Task: estimate the DFT (r2SCAN) result for an O atom (bonded to 1 In, 1 Ga and 2 Zn; 3.03 Å from the defect) at an O vacancy (charge 0; the missing O was bonded to 1 In, 1 Ga and 2 Zn; nearest metals In at 1.5 Å, Zn at 1.8 Å, Ga at 2.0 Å, Zn at 2.5 Å and Ga at 3.6 Å) in amorphous phase of In-Ga-Zn-O with 1:3:2 cation stoichiometry (remark: not checked against measurements; a learned potential made the glass; with the core hole its sign may differ).
Answer: initial-state O 1s core-level shift (CLS) from the mean O binding energy in the defect-free film 0.82 eV and initial-state contribution to the O 1s binding energy shift, referenced to the same atom with no defect present 0.12 eV

Task: estimate the DFT (r2SCAN) result for an O atom (bonded to 1 In and 2 Ga; 3.98 Å from the defect) at an O vacancy holding two H (charge +2; as one H on metal and a hydroxyl; the missing O was bonded to 1 In and 2 Ga; nearest metals Ga at 1.8 Å, Ga at 2.0 Å, In at 2.6 Å, In at 3.3 Å and In at 3.3 Å) in amorphous In-Ga oxide (In:Ga = 2:1) (remark: not checked against measurements; a learned potential made the glass; includes a lasting rearrangement of the glass; without the cell's charged background, about 0.2 eV higher per unit of positive charge; with the core hole its sign may differ).
Answer: initial-state O 1s core-level shift (CLS) from the mean O binding energy in the defect-free film 0.25 eV and initial-state contribution to the O 1s binding energy shift, referenced to the same atom with no defect present 0.24 eV

Task: estimate the DFT (r2SCAN) result for an O atom (bonded to 2 Ga and 1 Zn; 2.71 Å from the defect) at an O vacancy holding one H (charge -1; as H on metal; the missing O was bonded to 2 Ga and 1 Zn; nearest metals Ga at 1.8 Å, Ga at 1.9 Å, Ga at 3.1 Å, Ga at 3.1 Å and Zn at 3.3 Å) in Ga-Zn-O in the amorphous phase (Ga:Zn at. ratio 2:1) (remark: not checked against measurements; a learned potential made the glass; metals trap two of the electrons; without the cell's charged background, about 0.2 eV higher per unit of positive charge; with the core hole its sign may differ).
Answer: initial-state O 1s core-level shift (CLS) from the mean O binding energy in the defect-free film 0.06 eV and initial-state contribution to the O 1s binding energy shift, referenced to the same atom with no defect present 0.09 eV

Q: What does DFT (r2SCAN) give for an O atom (bonded to 2 In, 1 Ga and 1 Zn; 3.28 Å from the defect) at interstitial H (charge +1; as a hydroxyl; nearest metals In at 2.5 Å, In at 2.6 Å, In at 2.7 Å, Ga at 2.7 Å and Zn at 3.0 Å) in amorphous phase of In-Ga-Zn-O with 5:1:6 cation stoichiometry (remark: not checked against measurements; a learned potential made the glass; without the cell's charged background, about 0.2 eV higher per unit of positive charge; with the core hole its sign may differ)?
A: The initial-state O 1s core-level shift (CLS) from the mean O binding energy in the defect-free film is -0.30 eV and the initial-state contribution to the O 1s binding energy shift, referenced to the same atom with no defect present is -0.38 eV.

Q: What does DFT (r2SCAN) give for an O atom (bonded to 1 In and 2 Ga; 3.55 Å from the defect) at interstitial H (charge +1; as a hydroxyl; nearest metals Ga at 2.3 Å, Zn at 2.5 Å, Ga at 2.7 Å, In at 2.7 Å and Ga at 3.0 Å) in amorphous phase of In-Ga-Zn-O with 3:2:1 cation stoichiometry (remark: not checked against measurements; a learned potential made the glass; without the cell's charged background, about 0.2 eV higher per unit of positive charge; with the core hole its sign may differ)?
A: The initial-state O 1s core-level shift (CLS) from the mean O binding energy in the defect-free film is 0.21 eV and the initial-state contribution to the O 1s binding energy shift, referenced to the same atom with no defect present is 0.34 eV.

Q: What does DFT (r2SCAN) give for an O atom (neighbours In at 2.09 Å (which has 6 O), In at 2.12 Å (6 O), In at 2.19 Å (5 O); 3.82 Å from the defect) at interstitial H (charge -1; as H on metal; nearest metals In at 1.9 Å, In at 2.1 Å, In at 2.9 Å, In at 3.3 Å and In at 3.4 Å) in amorphous In2O3 (remark: not checked against measurements; a learned potential made the glass; usually not the lowest form at this charge; without the cell's charged background, about 0.2 eV higher per unit of positive charge; with the core hole its sign may differ)?
A: The initial-state O 1s core-level shift (CLS) from the mean O binding energy in the defect-free film is -0.63 eV and the initial-state contribution to the O 1s binding energy shift, referenced to the same atom with no defect present is -0.44 eV.

Task: estimate the DFT (r2SCAN) result for an O atom (bonded to 3 Ga; 3.19 Å from the defect) at an O vacancy with two H 4.0 and 5.8 Å away (charge +2; as one H on metal and a hydroxyl; the missing O was bonded to 3 Ga; the metals nearest to the vacant site are Ga at 2.1 Å, Ga at 2.2 Å, Ga at 2.6 Å, Ga at 2.8 Å and Ga at 3.0 Å) in In-Ga-O in the amorphous phase (In:Ga at. ratio 1:5) (remark: not checked against measurements; a learned potential made the glass; includes a lasting rearrangement of the glass; without the cell's charged background, about 0.2 eV higher per unit of positive charge; with the core hole its sign may differ).
Answer: initial-state O 1s core-level shift (CLS) from the mean O binding energy in the defect-free film 1.05 eV and initial-state contribution to the O 1s binding energy shift, referenced to the same atom with no defect present 0.11 eV

Q: What does DFT (r2SCAN) give for an O atom (bonded to 1 In and 3 Zn; 3.78 Å from the defect) at an O vacancy (charge +2; the missing O was bonded to 1 In, 1 Ga and 2 Zn; nearest metals Zn at 2.1 Å, Zn at 2.3 Å, Ga at 2.3 Å, In at 2.6 Å and Ga at 2.9 Å) in amorphous phase of In-Ga-Zn-O with 1:1:4 cation stoichiometry (remark: not checked against measurements; a learned potential made the glass; without the cell's charged background, about 0.2 eV higher per unit of positive charge; with the core hole its sign may differ)?
A: The initial-state O 1s core-level shift (CLS) from the mean O binding energy in the defect-free film is 0.06 eV and the initial-state contribution to the O 1s binding energy shift, referenced to the same atom with no defect present is 0.07 eV.

Task: estimate the DFT (r2SCAN) result for an O atom (bonded to 2 Ga and 1 Zn; 3.84 Å from the defect) at an O vacancy (charge 0; the missing O was bonded to 2 Ga and 1 Zn; nearest metals Ga at 1.2 Å, Ga at 1.6 Å, Zn at 2.1 Å, Zn at 2.8 Å and Ga at 3.2 Å) in Ga-Zn-O in the amorphous phase (Ga:Zn at. ratio 1:1) (remark: not checked against measurements; a learned potential made the glass; with the core hole its sign may differ).
Answer: initial-state O 1s core-level shift (CLS) from the mean O binding energy in the defect-free film -0.21 eV and initial-state contribution to the O 1s binding energy shift, referenced to the same atom with no defect present -0.05 eV

Task: estimate the DFT (r2SCAN) result for an O atom (bonded to 4 In; 2.41 Å from the defect) at interstitial H (charge -1; as H on metal; nearest metals Ga at 1.8 Å, In at 2.0 Å, In at 2.7 Å, Ga at 3.2 Å and In at 3.4 Å) in In-Ga-O in the amorphous phase (In:Ga at. ratio 1:2) (remark: not checked against measurements; a learned potential made the glass; usually not the lowest form at this charge; without the cell's charged background, about 0.2 eV higher per unit of positive charge; with the core hole its sign may differ).
Answer: initial-state O 1s core-level shift (CLS) from the mean O binding energy in the defect-free film -0.36 eV and initial-state contribution to the O 1s binding energy shift, referenced to the same atom with no defect present -0.29 eV

Task: estimate the DFT (r2SCAN) result for an O atom (bonded to 3 Ga; 2.94 Å from the defect) at interstitial H (charge +1; as a hydroxyl; nearest metals Ga at 2.4 Å, Ga at 2.5 Å, Ga at 3.0 Å, Ga at 3.1 Å and Ga at 3.2 Å) in Ga₂O₃ with an amorphous structure (remark: not checked against measurements; a learned potential made the glass; without the cell's charged background, about 0.2 eV higher per unit of positive charge; with the core hole its sign may differ).
Answer: initial-state O 1s core-level shift (CLS) from the mean O binding energy in the defect-free film 0.47 eV and initial-state contribution to the O 1s binding energy shift, referenced to the same atom with no defect present 0.04 eV

Q: What does DFT (r2SCAN) give for an O atom (bonded to 3 Ga; 3.02 Å from the defect) at interstitial H (charge -1; as a hydroxyl; nearest metals Ga at 2.4 Å, Ga at 2.5 Å, Ga at 2.6 Å, Ga at 3.1 Å and Ga at 3.2 Å) in Ga-Zn-O in the amorphous phase (Ga:Zn at. ratio 5:1) (remark: not checked against measurements; a learned potential made the glass; metals trap two of the electrons; includes a lasting rearrangement of the glass; without the cell's charged background, about 0.2 eV higher per unit of positive charge; with the core hole its sign may differ)?
A: The initial-state O 1s core-level shift (CLS) from the mean O binding energy in the defect-free film is 0.15 eV and the initial-state contribution to the O 1s binding energy shift, referenced to the same atom with no defect present is -0.36 eV.

Task: estimate the DFT (r2SCAN) result for an O atom (bonded to 3 In, 1 Ga and 1 Zn; to 1 In, 1 Ga and 1 Zn without the defect; 3.82 Å from the defect) at an O vacancy (charge +2; the missing O was bonded to 1 In, 1 Ga and 1 Zn; nearest metals In at 2.1 Å, Ga at 2.1 Å, Zn at 2.4 Å, In at 3.2 Å and Ga at 3.3 Å) in amorphous phase of In-Ga-Zn-O with 3:1:1 cation stoichiometry (remark: not checked against measurements; a learned potential made the glass; without the cell's charged background, about 0.2 eV higher per unit of positive charge; with the core hole its sign may differ).
Answer: initial-state O 1s core-level shift (CLS) from the mean O binding energy in the defect-free film -0.31 eV and initial-state contribution to the O 1s binding energy shift, referenced to the same atom with no defect present -0.10 eV

Q: What does DFT (r2SCAN) give for an O atom (bonded to 2 In and 2 Zn; 3.53 Å from the defect) at an O vacancy holding one H (charge +1; as H on metal; the missing O was bonded to 1 In and 3 Zn; nearest metals In at 1.8 Å, Zn at 2.1 Å, Zn at 2.3 Å, Zn at 3.1 Å and Zn at 3.3 Å) in amorphous In-Zn oxide (In:Zn = 1:1) (remark: not checked against measurements; a learned potential made the glass; includes a lasting rearrangement of the glass; without the cell's charged background, about 0.2 eV higher per unit of positive charge; with the core hole its sign may differ)?
A: The initial-state O 1s core-level shift (CLS) from the mean O binding energy in the defect-free film is 0.65 eV and the initial-state contribution to the O 1s binding energy shift, referenced to the same atom with no defect present is 0.23 eV.

Q: What does DFT (r2SCAN) give for an O atom (bonded to 1 In and 2 Ga; 3.98 Å from the defect) at interstitial H (charge +1; as a hydroxyl; nearest metals In at 2.5 Å, Ga at 2.5 Å, Ga at 2.7 Å, Ga at 3.1 Å and Ga at 3.1 Å) in In-Ga-O in the amorphous phase (In:Ga at. ratio 1:1) (remark: not checked against measurements; a learned potential made the glass; includes a lasting rearrangement of the glass; without the cell's charged background, about 0.2 eV higher per unit of positive charge; with the core hole its sign may differ)?
A: The initial-state O 1s core-level shift (CLS) from the mean O binding energy in the defect-free film is -0.48 eV and the initial-state contribution to the O 1s binding energy shift, referenced to the same atom with no defect present is -0.05 eV.

Task: estimate the DFT (r2SCAN) result for an O atom (neighbours Zn at 1.92 Å (which has 4 O), Ga at 1.99 Å (5 O), Ga at 2.09 Å (6 O), In at 2.18 Å (6 O)) in amorphous In-Ga-Zn oxide (In:Ga:Zn = 1:2:1) (defect-free, quenched sample 8) (remark: not checked against measurements; a learned potential made the glass).
Answer: initial-state O 1s core-level shift (CLS) from the mean O binding energy in the defect-free film -0.20 eV

Task: estimate the DFT (r2SCAN) result for an O atom (bonded to 3 In and 1 Zn; 3.04 Å from the defect) at an O vacancy holding two H (charge 0; as two H on metals; the missing O was bonded to 3 In and 1 Ga; nearest metals Ga at 1.8 Å, In at 2.3 Å, In at 2.4 Å, In at 2.5 Å and In at 3.6 Å) in amorphous phase of In-Ga-Zn-O with 10:1:1 cation stoichiometry (remark: not checked against measurements; a learned potential made the glass; includes a lasting rearrangement of the glass; with the core hole its sign may differ).
Answer: initial-state O 1s core-level shift (CLS) from the mean O binding energy in the defect-free film 0.03 eV and initial-state contribution to the O 1s binding energy shift, referenced to the same atom with no defect present -0.24 eV

Task: estimate the DFT (r2SCAN) result for an O atom (bonded to 1 Ga and 3 Zn; 3.59 Å from the defect) at interstitial H (charge -1; as a hydroxyl; nearest metals Zn at 2.6 Å, Zn at 2.6 Å, Zn at 2.6 Å, Ga at 2.7 Å and Zn at 2.7 Å) in amorphous phase of In-Ga-Zn-O with 1:3:6 cation stoichiometry (remark: not checked against measurements; a learned potential made the glass; metals trap two of the electrons, and in HSE06 such forms are almost never as stable as charge +1; includes a lasting rearrangement of the glass; without the cell's charged background, about 0.2 eV higher per unit of positive charge; with the core hole its sign may differ).
Answer: initial-state O 1s core-level shift (CLS) from the mean O binding energy in the defect-free film -0.03 eV and initial-state contribution to the O 1s binding energy shift, referenced to the same atom with no defect present 0.19 eV

Q: What does DFT (r2SCAN) give for an O atom (bonded to 3 In; 2.11 Å from the defect) at interstitial H (charge -1; as a hydroxyl; nearest metals Zn at 2.4 Å, Zn at 2.7 Å, Zn at 2.7 Å, In at 2.8 Å and In at 2.9 Å) in amorphous In-Zn oxide (In:Zn = 2:1) (remark: not checked against measurements; a learned potential made the glass; it may ionize in a larger cell; metals trap two of the electrons, and in HSE06 such forms are almost never as stable as charge +1; includes a lasting rearrangement of the glass; without the cell's charged background, about 0.2 eV higher per unit of positive charge; with the core hole its sign may differ)?
A: The initial-state O 1s core-level shift (CLS) from the mean O binding energy in the defect-free film is -0.36 eV and the initial-state contribution to the O 1s binding energy shift, referenced to the same atom with no defect present is 0.10 eV.

Task: estimate the DFT (r2SCAN) result for an O atom (bonded to 2 In and 1 Zn; to 3 In and 1 Zn without the defect; 3.48 Å from the defect) at an O vacancy (charge +2; the missing O was bonded to 2 In, 1 Ga and 1 Zn; nearest metals Ga at 1.6 Å, Zn at 2.1 Å, In at 2.6 Å, In at 2.8 Å and Zn at 3.4 Å) in amorphous In-Ga-Zn oxide (In:Ga:Zn = 2:1:2) (remark: not checked against measurements; a learned potential made the glass; without the cell's charged background, about 0.2 eV higher per unit of positive charge; with the core hole its sign may differ).
Answer: initial-state O 1s core-level shift (CLS) from the mean O binding energy in the defect-free film -0.56 eV and initial-state contribution to the O 1s binding energy shift, referenced to the same atom with no defect present -0.02 eV

Task: estimate the DFT (r2SCAN) result for an O atom (bonded to 1 In and 2 Ga; 2.76 Å from the defect) at an O vacancy (charge +2; the missing O was bonded to 1 In, 1 Ga and 1 Zn; nearest metals Ga at 2.4 Å, Zn at 2.6 Å, In at 2.6 Å, Ga at 2.8 Å and Ga at 2.9 Å) in amorphous phase of In-Ga-Zn-O with 1:4:1 cation stoichiometry (remark: not checked against measurements; a learned potential made the glass; without the cell's charged background, about 0.2 eV higher per unit of positive charge; with the core hole its sign may differ).
Answer: initial-state O 1s core-level shift (CLS) from the mean O binding energy in the defect-free film 0.06 eV and initial-state contribution to the O 1s binding energy shift, referenced to the same atom with no defect present 0.25 eV

Task: estimate the DFT (r2SCAN) result for an O atom (bonded to 3 In; 3.85 Å from the defect) at interstitial H (charge -1; as H on metal; nearest metals In at 1.8 Å, In at 2.1 Å, In at 2.3 Å, In at 2.8 Å and In at 3.5 Å) in In-Ga-O in the amorphous phase (In:Ga at. ratio 3:1) (remark: not checked against measurements; a learned potential made the glass; usually not the lowest form at this charge; without the cell's charged background, about 0.2 eV higher per unit of positive charge; with the core hole its sign may differ).
Answer: initial-state O 1s core-level shift (CLS) from the mean O binding energy in the defect-free film -0.66 eV and initial-state contribution to the O 1s binding energy shift, referenced to the same atom with no defect present -0.17 eV

Task: estimate the DFT (r2SCAN) result for an O atom (bonded to 1 In, 1 Ga and 1 Zn; 3.28 Å from the defect) at an O vacancy holding one H (charge -1; as H on metal; the missing O was bonded to 1 In, 1 Ga and 2 Zn; nearest metals Ga at 2.0 Å, Zn at 2.1 Å, Zn at 2.1 Å, In at 2.5 Å and Ga at 3.3 Å) in amorphous phase of In-Ga-Zn-O with 3:1:2 cation stoichiometry (remark: not checked against measurements; a learned potential made the glass; it may ionize in a larger cell; metals trap two of the electrons, and in HSE06 such forms are almost never as stable as charge +1; without the cell's charged background, about 0.2 eV higher per unit of positive charge; with the core hole its sign may differ).
Answer: initial-state O 1s core-level shift (CLS) from the mean O binding energy in the defect-free film 0.03 eV and initial-state contribution to the O 1s binding energy shift, referenced to the same atom with no defect present -0.12 eV

Task: estimate the DFT (r2SCAN) result for an O atom (bonded to 2 In and 1 Zn; 3.35 Å from the defect) at an O vacancy holding one H (charge -1; as H on metal; the missing O was bonded to 2 In and 2 Zn; nearest metals Zn at 1.8 Å, Zn at 2.0 Å, In at 2.1 Å, In at 2.6 Å and Zn at 3.8 Å) in InGaZnO₄ with an amorphous structure (remark: not checked against measurements; a learned potential made the glass; it may ionize in a larger cell; metals trap two of the electrons, and in HSE06 such forms are almost never as stable as charge +1; without the cell's charged background, about 0.2 eV higher per unit of positive charge; with the core hole its sign may differ).
Answer: initial-state O 1s core-level shift (CLS) from the mean O binding energy in the defect-free film -0.26 eV and initial-state contribution to the O 1s binding energy shift, referenced to the same atom with no defect present 0.25 eV